We ran scalar-relativistic PBE0 on an isolated pair of neutral Xe and Re atoms (lowest electronic state found, relative to the separate atoms) (remark: not checked against measurements; lacks spin-orbit coupling, which matters here) and found that its interatomic potential at 3.25 Å is 0.194 eV, its interatomic potential at 3.5 Å is 0.092 eV and its interatomic potential at 3.75 Å is 0.037 eV.
When the V + Ta system (two neutral atoms in free space) (lowest potential curve found, separated-atom asymptote set to zero) is calculated with scalar-relativistic PBE0 (remark: not checked against measurements; lacks spin-orbit coupling, which matters here), the interatomic potential at 1 Å is 121.2 eV, the interatomic potential at 1.1 Å is 71.21 eV, the interatomic potential at 1.2 Å is 41.16 eV, the interatomic potential at 1.3 Å is 22.89 eV, the interatomic potential at 1.4 Å is 12.02 eV and the interatomic potential at 1.5 Å is 5.389 eV.
When an isolated pair of neutral Ti and Ru atoms (lowest electronic state found, relative to the separate atoms) is calculated with scalar-relativistic r2SCAN (remark: not checked against measurements), the interatomic potential at 0.25 Å is 9977.5 eV, the interatomic potential at 0.3 Å is 6635.6 eV, the interatomic potential at 0.35 Å is 4438.1 eV, the interatomic potential at 0.4 Å is 3090.4 eV, the interatomic potential at 0.45 Å is 2222.2 eV and the interatomic potential at 0.5 Å is 1634.0 eV.
We ran scalar-relativistic PBE0 on the Cd + Bi system (two neutral atoms in free space) (lowest potential curve found, separated-atom asymptote set to zero) (remark: not checked against measurements) and found that its interatomic potential at 0.4 Å is 8712.9 eV, its interatomic potential at 0.45 Å is 6109.3 eV, its interatomic potential at 0.5 Å is 4435.6 eV, its interatomic potential at 0.6 Å is 2505.8 eV, its interatomic potential at 0.7 Å is 1457.3 eV and its interatomic potential at 0.8 Å is 873.3 eV.
When the He + B system (two neutral atoms in free space) (lowest potential curve found, separated-atom asymptote set to zero) is calculated with scalar-relativistic r2SCAN (remark: not checked against measurements), the interatomic potential at 0.05 Å is 2223.1 eV, the interatomic potential at 0.07 Å is 1445.4 eV, the interatomic potential at 0.1 Å is 892.0 eV, the interatomic potential at 0.125 Å is 650.2 eV, the interatomic potential at 0.15 Å is 497.0 eV and the interatomic potential at 0.2 Å is 317.4 eV.
When the Be + La system (two neutral atoms in free space) (lowest potential curve found, separated-atom asymptote set to zero) is calculated with scalar-relativistic MP2 (remark: not checked against measurements), the interatomic potential at 0.125 Å is 10283.2 eV, the interatomic potential at 0.15 Å is 7501.0 eV, the interatomic potential at 0.2 Å is 4367.7 eV, the interatomic potential at 0.25 Å is 2717.8 eV, the interatomic potential at 0.3 Å is 1791.7 eV and the interatomic potential at 0.35 Å is 1246.5 eV.
We ran scalar-relativistic PBE0 on the Kr + Mo system (two neutral atoms in free space) (lowest potential curve found, separated-atom asymptote set to zero) (remark: not checked against measurements) and found that its interatomic potential at 2.2 Å is 2.275 eV, its interatomic potential at 2.4 Å is 1.151 eV, its interatomic potential at 2.6 Å is 0.603 eV, its interatomic potential at 2.8 Å is 0.326 eV, its interatomic potential at 3 Å is 0.180 eV and its interatomic potential at 3.25 Å is 0.086 eV.
When an isolated pair of neutral K and Rb atoms (lowest electronic state found, relative to the separate atoms) is calculated with scalar-relativistic Hartree-Fock (remark: not checked against measurements), the interatomic potential at 2 Å is 7.098 eV, the interatomic potential at 2.2 Å is 4.172 eV, the interatomic potential at 2.4 Å is 2.588 eV, the interatomic potential at 2.6 Å is 1.705 eV, the interatomic potential at 2.8 Å is 1.176 eV and the interatomic potential at 3 Å is 0.830 eV.
We ran scalar-relativistic Hartree-Fock on the Mg + Ru system (two neutral atoms in free space) (lowest potential curve found, separated-atom asymptote set to zero) (remark: not checked against measurements) and found that its interatomic potential at 1.8 Å is 4.594 eV, its interatomic potential at 2 Å is 2.215 eV, its interatomic potential at 2.2 Å is 0.983 eV and its interatomic potential at 2.4 Å is 0.384 eV.
When the Li + Mg system (two neutral atoms in free space) (lowest potential curve found, separated-atom asymptote set to zero) is calculated with scalar-relativistic ωB97M-V (remark: not checked against measurements), the interatomic potential at 0.05 Å is 7510.0 eV, the interatomic potential at 0.07 Å is 4828.3 eV, the interatomic potential at 0.1 Å is 2909.5 eV, the interatomic potential at 0.125 Å is 2057.3 eV, the interatomic potential at 0.15 Å is 1517.2 eV and the interatomic potential at 0.2 Å is 901.8 eV.
We ran scalar-relativistic MP2 on the Fe + Y system (two neutral atoms in free space) (lowest potential curve found, separated-atom asymptote set to zero) (remark: not checked against measurements) and found that its interatomic potential at 0.25 Å is 10363.8 eV, its interatomic potential at 0.3 Å is 6849.7 eV, its interatomic potential at 0.7 Å is 528.8 eV, its interatomic potential at 0.8 Å is 293.1 eV, its interatomic potential at 0.9 Å is 166.2 eV and its interatomic potential at 1 Å is 96.05 eV.
When the Sr + Re system (two neutral atoms in free space) (lowest potential curve found, separated-atom asymptote set to zero) is calculated with scalar-relativistic r2SCAN (remark: not checked against measurements), the interatomic potential at 0.35 Å is 9645.2 eV, the interatomic potential at 0.4 Å is 6627.4 eV, the interatomic potential at 0.45 Å is 4666.3 eV, the interatomic potential at 0.5 Å is 3311.3 eV, the interatomic potential at 0.6 Å is 1741.0 eV and the interatomic potential at 0.7 Å is 993.3 eV.
We ran scalar-relativistic CCSD(T) on the Rb + Lu system (two neutral atoms in free space) (lowest potential curve found, separated-atom asymptote set to zero) (remark: not checked against measurements) and found that its interatomic potential at 1.6 Å is 23.42 eV, its interatomic potential at 1.8 Å is 12.34 eV, its interatomic potential at 2 Å is 6.671 eV, its interatomic potential at 2.2 Å is 3.705 eV, its interatomic potential at 2.4 Å is 2.107 eV and its interatomic potential at 2.6 Å is 1.208 eV.
When the Ar + Re system (two neutral atoms in free space) (lowest potential curve found, separated-atom asymptote set to zero) is calculated with scalar-relativistic ωB97M-V (remark: not checked against measurements), the interatomic potential at 0.7 Å is 598.0 eV, the interatomic potential at 0.8 Å is 363.6 eV and the interatomic potential at 0.9 Å is 225.2 eV.
When the Se + Pd system (two neutral atoms in free space) (lowest potential curve found, separated-atom asymptote set to zero) is calculated with scalar-relativistic Hartree-Fock (remark: not checked against measurements), the interatomic potential at 0.3 Å is 9614.0 eV, the interatomic potential at 0.4 Å is 4536.1 eV, the interatomic potential at 0.45 Å is 3244.6 eV, the interatomic potential at 0.5 Å is 2304.7 eV, the interatomic potential at 0.6 Å is 1250.5 eV and the interatomic potential at 0.7 Å is 739.2 eV.
We ran scalar-relativistic CCSD(T) on an isolated pair of neutral Co and Kr atoms (lowest electronic state found, relative to the separate atoms) (remark: not checked against measurements) and found that its interatomic potential at 0.35 Å is 4382.9 eV, its interatomic potential at 0.4 Å is 3001.7 eV, its interatomic potential at 0.45 Å is 2141.1 eV, its interatomic potential at 0.5 Å is 1572.5 eV, its interatomic potential at 0.6 Å is 879.4 eV and its interatomic potential at 0.7 Å is 515.6 eV.
We ran scalar-relativistic PBE0 on an isolated pair of neutral Li and V atoms (lowest electronic state found, relative to the separate atoms) (remark: not checked against measurements) and found that its interatomic potential at 2.2 Å is -0.600 eV.
When the K + Os system (two neutral atoms in free space) (lowest potential curve found, separated-atom asymptote set to zero) is calculated with scalar-relativistic PBE0 (remark: not checked against measurements; lacks spin-orbit coupling, which matters here), the interatomic potential at 1 Å is 140.7 eV, the interatomic potential at 1.1 Å is 88.97 eV, the interatomic potential at 1.2 Å is 57.12 eV, the interatomic potential at 1.3 Å is 36.87 eV, the interatomic potential at 1.4 Å is 23.70 eV and the interatomic potential at 1.5 Å is 14.82 eV.
When the Ba + W system (two neutral atoms in free space) (lowest potential curve found, separated-atom asymptote set to zero) is calculated with scalar-relativistic LDA (remark: not checked against measurements), the interatomic potential at 0.9 Å is 492.2 eV, the interatomic potential at 1 Å is 310.4 eV and the interatomic potential at 1.1 Å is 198.3 eV.
We ran scalar-relativistic PBE0 on the He + Co system (two neutral atoms in free space) (lowest potential curve found, separated-atom asymptote set to zero) (remark: not checked against measurements) and found that its interatomic potential at 0.6 Å is 67.38 eV, its interatomic potential at 0.7 Å is 39.78 eV, its interatomic potential at 0.8 Å is 23.70 eV, its interatomic potential at 0.9 Å is 14.13 eV, its interatomic potential at 1 Å is 8.489 eV and its interatomic potential at 1.1 Å is 5.213 eV.
When an isolated pair of neutral Mo and Pt atoms (lowest electronic state found, relative to the separate atoms) is calculated with scalar-relativistic r2SCAN (remark: not checked against measurements; lacks spin-orbit coupling, which matters here), the interatomic potential at 1.8 Å is 1.204 eV, the interatomic potential at 2 Å is -2.213 eV and the interatomic potential at 2.2 Å is -3.098 eV.
When the Zn + Br system (two neutral atoms in free space) (lowest potential curve found, separated-atom asymptote set to zero) is calculated with scalar-relativistic MP2 (remark: not checked against measurements), the interatomic potential at 0.8 Å is 305.7 eV, the interatomic potential at 0.9 Å is 178.7 eV, the interatomic potential at 1 Å is 108.9 eV, the interatomic potential at 1.1 Å is 68.24 eV, the interatomic potential at 1.2 Å is 43.26 eV and the interatomic potential at 1.3 Å is 27.25 eV.
We ran scalar-relativistic r2SCAN on the Fe + Ru system (two neutral atoms in free space) (lowest potential curve found, separated-atom asymptote set to zero) (remark: not checked against measurements) and found that its interatomic potential at 1.2 Å is 33.69 eV, its interatomic potential at 1.3 Å is 18.41 eV, its interatomic potential at 1.4 Å is 9.566 eV, its interatomic potential at 1.5 Å is 4.561 eV, its interatomic potential at 1.6 Å is 1.293 eV and its interatomic potential at 1.8 Å is -1.448 eV.
We ran scalar-relativistic r2SCAN on the Br + Ag system (two neutral atoms in free space) (lowest potential curve found, separated-atom asymptote set to zero) (remark: not checked against measurements) and found that its interatomic potential at 1.3 Å is 44.47 eV, its interatomic potential at 1.4 Å is 27.72 eV, its interatomic potential at 1.5 Å is 16.81 eV, its interatomic potential at 1.6 Å is 9.620 eV, its interatomic potential at 1.8 Å is 1.767 eV and its interatomic potential at 2 Å is -1.522 eV.